An O atom (bonded to 3 In at 2.11 to 2.15 Å) in a-InGaZnO (In:Ga:Zn = 4:1:1) (quenched sample no. 7, free of defects) was studied in r2SCAN with semicore states (remark: such values missed their lab check; a learned potential made the glass), where its ¹⁷O C_Q equals 5.67 MHz.